DFT results

Calculations on a 2D slab of BiSbI3Br3 with DFT (PBE) yield an energy of formation of -0.69 eV/atom. With DFT (LDA), we obtain for the HfP (001) surface (Fm-3m) (10.5 Å slab) (remark: doubtful: it includes the strain energy of another functional's geometry) a surface energy of 1.15 J/m2. Calculations on Hg on the In site (site 2 of 3) in TlIn3N4 (P3m1) (site fraction 1/12) with hybrid DFT (HSE06) (remark: doubtful: the step to a band edge, which was taken from another method's bands, may not hold here) yield a theoretical gap between filled and empty levels of 0.000 eV. With DFT (PBE), we obtain for FeCoB (Fmmm) a net moment of 0.92 μB/atom. Calculations on the (10-10) surface of Cd3MgZn2O6 (P31m) (5.1 Å film) with DFT (PBEsol) yield a theoretical smallest direct gap of 1.437 eV. Calculations on W2MoSi3Ge3 (C2) with PW91 yield an energy of mixing from W2MoSi6 and W2MoGe6 in the C222 structure of 36.29 meV/atom. With DFT (PBEsol), we obtain for the rhombohedral Bi (0001) surface (3.8 Å slab) (remark: doubtful: it includes the strain energy of another functional's geometry) a surface energy of 0.24 J/m2. As measured, Bi (phase not stated) has a mean surface energy of 0.501 J/m² (509 to 518 K). With PET-OMat-S (machine-learned potential), we obtain for IrCo3Ni2 (P-3m1) an elastic constant C44 of 91.59 GPa. Calculations on a sheet of HfSnS2Se2 with DFT (LDA) yield a density of states within about 0.4 eV of the Fermi level of 0.322 states/eV per atom. With DFT (PBEsol), we obtain for the Sn3Ge (001) surface (C2/c) (4.0 Å slab) a surface energy of 0.43 J/m2. Calculations on a 2D slab of Nb2W3S5Se5 (Cm) (layer number N = 1) with PET-MAD-S 1.6 (machine-learned potential) (remark: doubtful: it includes the strain energy of another functional's geometry) yield an energy of formation of -0.90 eV/atom. Calculations on a 2D slab of Mo4SSe7 (Cm) (number of layers: 2) with DFT (LDA) (remark: doubtful) yield an ionization energy of 5.20 eV. Calculations on a neutral Pd-on-S antisite in Pd4S (P-421c) (40-atom simulation cell, Pd-rich chemical potentials) with DFT (PBEsol) yield a defect formation energy of 2.10 eV. Calculations on Ge2SbAlS5 (P3m1) with rev-vdW-DF2 yield a volume of 20.5 Å³/atom. Calculations on Cd substituting for In in phi-AgIn2 (I4/mcm) (25% Cd) with DFT (PBE) yield a density of states within about 0.4 eV of the Fermi level of 0.398 states/eV per atom. With rev-vdW-DF2, we obtain for a (110) surface slab of GaP (thickness t ≈ 10 Å) a theoretical band gap of 0.92 eV. With DFT (PBEsol), we obtain for the GaAlP2 (11-20) surface (R3m) (3.9 Å slab) (remark: doubtful: it includes the strain energy of another functional's geometry) a surface energy of 0.75 J/m2. Calculations on the half-Heusler YPtSb (110) surface (11.5 Å slab) with hybrid DFT (HSE06) (remark: doubtful: the step to a band edge, which was taken from another method's bands, may not hold here) yield a work function of 3.71 eV. With DFT (PBEsol), we obtain for the GeSiO4 (110) surface (C2221) (15.0 Å slab) a theoretical band gap of 3.97 eV. Calculations on the GeSi3 (11-20) surface (R3m) (d_slab = 5.8 Å, hydrogen termination) with DFT (PBEsol) yield an electron affinity of 3.37 eV. Calculations on the TiW5 (010) surface (Cmmm) (13.5 Å slab) with DFT (PBE) yield a work function of 4.84 eV. With DFT (PBEsol), we obtain for a neutral W-on-vanadium antisite in VW2N3 (P-6m2) (24-atom supercell, elemental reference states) a defect formation energy of 2.34 eV. Calculations on Cd3Hg3Be2Zn4S12 (Cm) with DFT (r2SCAN) yield a hole mass (harmonic mean over directions) of 0.443 m_e and an energy of mixing from CdHgZn2S4 and CdHgBe2S4 in the P3m1 structure of -2.780 meV/atom. With PBE+D3(BJ), we obtain for TiSnS4 (C2/m) a volume of 20.4 Å³/atom. With DFT (PBEsol), we obtain for the (111) surface of TeS3 (Im-3m) (9.6 Å film) an ionization energy of 5.40 eV. With DFT (PBE), we obtain for the (100) surface of Ga3PSb2 (I-4m2) (4.2 Å film) an ionization energy of 4.70 eV. With revPBE, we obtain for F on the O site in rutile (TiO2) (doped at 1 in 16, biaxially strained by -1.2% in the (001) plane) a substitution energy of -0.58 eV. With r2SCAN+D3(BJ), we obtain for As substituting for S (site 2 of 3) in Cd4S3Te (P3m1) (1 in 12) (remark: doubtful: it includes the strain energy of another functional's geometry) a substitution energy of 2.02 eV. With PBE+D3(BJ), we obtain for Sn on the Ga site (site 3 of 3) in Ga3AlO6 (Cm) (site fraction 1/9) (remark: doubtful: it includes the strain energy of another functional's geometry) a substitution energy of 3.04 eV. Calculations on Zn on the Si site in B20 CoSi (site fraction 1/16) with DFT (PBE) (remark: doubtful: the moment doesn't fit the electron count, so bands are partly filled on this k-mesh) yield a net spin moment of the cell of 0.513 μB and a largest spin moment on one atom of 0.050 μB. Calculations on vanadium on the Ti site in SrTiO3 (Cm) (25% V doping, +0.75% biaxial strain in the (11-20) plane) with HSE03 (remark: doubtful) yield a theoretical widest gap near the Fermi level of 2.207 eV. When undoped SrTiO3 (perovskite) is measured, the band gap is 3.2 eV (approximate value). With DFT (PBE), we obtain for Al on the Ga site in CdGa2O4 spinel (site fraction 1/8) a lattice constant a of 8.718 Å, a mean distance from the doped site to its 6 nearest neighbours of 1.964 Å and a change in volume per atom of -1.181 %.